Computed values

- bare Ru(0001) versus methylated amorphous SiO2 (a model of SiOCH), with 2.8 Si-CH3 and 1.4 OH per nm², initial uptake of bis(ethylcyclopentadienyl)ruthenium after the inhibitor diethyl sulfide (100 Pa; a layer with a one-molecule gap in each cell wherever it stays), precursor at 10 Pa: transition-state theory on optB88-vdW//r2SCAN+rVV10 (no better than guessing on published processes) (remark: r2SCAN+rVV10 missed its lab check on sticking probabilities; first steps on ideal surfaces, not a film's selectivity; one patch of a glass that a learned potential made; the slab may have a lower form; this approach missed its lab check on selectivity; uptake on Ru(0001) is rough; uptake on SiOCH may be too high) log10 of the relative uptake rate on Ru(0001) versus SiOCH at 250 °C 13.4, log10 of the relative uptake rate on Ru(0001) versus SiOCH at 350 °C 10.4